DFT results

crystal & space group & case & functional & remark & formation enthalpy [eV] \\
\hline
ordered Sn0.125Si0.375Ge0.5 & Pmm2, orthorhombic & neutral vacant Ge site (Va_Ge) (next to 4 Si), 32-atom cell, chemical potentials of the pure elements & PET-OMAD-S (machine-learned potential) & - & 3.1 \\
α-germanium telluride & - & neutral vacant Ge site (Va_Ge), 32-atom cell, Te-rich growth conditions & PBE & - & 0.6 \\
A15 trimolybdenum silicide & Pm-3n, cubic & neutral vacant Mo site (Va_Mo), 32-atom cell, Si-rich growth conditions & PBE & - & 1.8 \\
ordered In0.25Ga0.75Se & P3m1, trigonal & neutral vacant Se site (Va_Se) (site 2 of 4), 32-atom cell, chemical potentials of the pure elements & PBE+D3(BJ) & - & 3.1 \\
magnesium antimonide (Mg3Sb2) & P-3m1, trigonal & neutral vacant Sb site (Va_Sb), (0001) biaxial strain ε = -1.5%, 45-atom cell, Mg-rich limit & optB86b-vdW & doubtful: it includes the strain energy of another functional's geometry & 1.1 \\
Ga2AlN3 & P3m1 & neutral N interstitial, 36-atom cell, from the pure elements & MACE-MPA-0+D3(BJ) (machine-learned potential) & - & 3.4 \\
BaSrNb2O6 & P4/mmm, tetragonal & neutral vacant O site (Va_O) (site 2 of 3), 30-atom cell, chemical potentials of the pure elements & SevenNet-l3i5 (machine-learned potential) & - & 5.7 \\
TaNb3P4 & Pm & neutral Ta vacancy, 32-atom cell, from the pure elements & PBE & - & 2.1 \\